Calculated properties

r²SCAN gives SrZnAsO in P-3m1 a 1D u_rms(Sr) at 298 K of 0.086 Å, a 1D u_rms(Zn) at 298 K of 0.095 Å, a 1D u_rms(As) at 298 K of 0.086 Å and a 1D u_rms(O) at 298 K of 0.092 Å.
r2SCAN+rVV10 predicts that Sr2Bi2Se5 in P-3m1 has a 1D u_rms(Sr) at 298 K of 0.097 Å, a 1D u_rms(Bi) at 298 K of 0.115 Å and a 1D u_rms(Se) at 298 K of 0.102 Å.
r²SCAN gives KIn(TeO₃)₂ in Pnma a 1D u_rms(K) at 298 K of 0.125 Å, a 1D u_rms(In) at 298 K of 0.085 Å, a 1D u_rms(Te) at 298 K of 0.093 Å and a 1D u_rms(O) at 298 K of 0.122 Å.
r²SCAN predicts that zircon-type europium(III) vanadate has a 1D u_rms(Eu) at 298 K of 0.074 Å, a 1D u_rms(V) at 298 K of 0.072 Å and a 1D u_rms(O) at 298 K of 0.102 Å.
r²SCAN predicts that Ti₃SnO₈ in P2 has a 1D u_rms(Ti) at 298 K of 0.064 Å, a 1D u_rms(Sn) at 298 K of 0.057 Å and a 1D u_rms(O) at 298 K of 0.071 Å.
r²SCAN gives CuScS₂ in Pnma a 1D u_rms(Cu) at 298 K of 0.120 Å, a 1D u_rms(Sc) at 298 K of 0.088 Å and a 1D u_rms(S) at 298 K of 0.086 Å.
r2SCAN+rVV10 predicts that Ba₄Sb₂O in I4mm has a 1D u_rms(Ba) at 298 K of 0.119 Å, a 1D u_rms(Sb) at 298 K of 0.109 Å and a 1D u_rms(O) at 298 K of 0.120 Å.
r²SCAN predicts that Hf₃GeO₈ in P-43m has a 1D u_rms(Hf) at 298 K of 0.054 Å, a 1D u_rms(Ge) at 298 K of 0.055 Å and a 1D u_rms(O) at 298 K of 0.069 Å.
r²SCAN gives V₄Co₅As₅ in I-4 a 1D u_rms(V) at 298 K of 0.059 Å, a 1D u_rms(Co) at 298 K of 0.060 Å and a 1D u_rms(As) at 298 K of 0.063 Å.
r²SCAN predicts that Sr2NCl in R-3m has a 1D u_rms(Sr) at 298 K of 0.089 Å, a 1D u_rms(N) at 298 K of 0.096 Å and a 1D u_rms(Cl) at 298 K of 0.113 Å.
r²SCAN gives LiBr·H₂O in Cmcm a 1D u_rms(Li) at 298 K of 0.192 Å, a 1D u_rms(O) at 298 K of 0.138 Å, a 1D u_rms(H) at 298 K of 0.203 Å and a 1D u_rms(Br) at 298 K of 0.137 Å.
r²SCAN gives CaAl₂As₂ in R-3m a 1D u_rms(Ca) at 298 K of 0.097 Å, a 1D u_rms(Al) at 298 K of 0.092 Å and a 1D u_rms(As) at 298 K of 0.085 Å.
r²SCAN predicts that Ba2Mn2As2O in C2/m has a 1D u_rms(Ba) at 298 K of 0.101 Å, a 1D u_rms(Mn) at 298 K of 0.091 Å, a 1D u_rms(As) at 298 K of 0.091 Å and a 1D u_rms(O) at 298 K of 0.110 Å.
r²SCAN predicts that ε-tetramanganese nitride has a 1D u_rms(Mn) at 298 K of 0.076 Å and a 1D u_rms(N) at 298 K of 0.065 Å.
r²SCAN predicts that lithium aluminum nitride (Li₃AlN₂) in Ia-3 has a 1D u_rms(Li) at 298 K of 0.093 Å, a 1D u_rms(Al) at 298 K of 0.058 Å and a 1D u_rms(N) at 298 K of 0.065 Å.
r2SCAN+rVV10 predicts that La₃AgGeTe₇ in P6₃ has a 1D u_rms(Ag) at 298 K of 0.153 Å, a 1D u_rms(La) at 298 K of 0.101 Å, a 1D u_rms(Ge) at 298 K of 0.103 Å and a 1D u_rms(Te) at 298 K of 0.104 Å.
r²SCAN gives CuPtO2 in Pmna a 1D u_rms(Cu) at 298 K of 0.078 Å, a 1D u_rms(Pt) at 298 K of 0.061 Å and a 1D u_rms(O) at 298 K of 0.073 Å.
r²SCAN predicts that ErAu₃Al₇ in R-3c has a 1D u_rms(Er) at 298 K of 0.077 Å, a 1D u_rms(Au) at 298 K of 0.071 Å and a 1D u_rms(Al) at 298 K of 0.084 Å.
r2SCAN+U gives CaVF4 in I41md a 1D u_rms(Ca) at 298 K of 0.100 Å, a 1D u_rms(V) at 298 K of 0.085 Å and a 1D u_rms(F) at 298 K of 0.123 Å.
r²SCAN gives Li3LaBi2 in P-3m1 a 1D u_rms(Li) at 298 K of 0.156 Å, a 1D u_rms(La) at 298 K of 0.096 Å and a 1D u_rms(Bi) at 298 K of 0.098 Å.
r2SCAN+rVV10 gives samarium oxide bromide (SmOBr) in P4/nmm a 1D u_rms(Sm) at 298 K of 0.085 Å, a 1D u_rms(O) at 298 K of 0.090 Å and a 1D u_rms(Br) at 298 K of 0.111 Å.
r²SCAN predicts that KMg(NH)(NH₂) in Pnma has a 1D u_rms(K) at 298 K of 0.169 Å, a 1D u_rms(Mg) at 298 K of 0.116 Å, a 1D u_rms(N) at 298 K of 0.140 Å and a 1D u_rms(H) at 298 K of 0.230 Å.
r²SCAN gives Ag₂VO₂(AsO₄) in P-1 a 1D u_rms(Ag) at 298 K of 0.197 Å, a 1D u_rms(V) at 298 K of 0.095 Å, a 1D u_rms(As) at 298 K of 0.091 Å and a 1D u_rms(O) at 298 K of 0.120 Å.
r²SCAN gives α-aluminium oxide hydroxide a 1D u_rms(Al) at 298 K of 0.056 Å, a 1D u_rms(O) at 298 K of 0.062 Å and a 1D u_rms(H) at 298 K of 0.123 Å.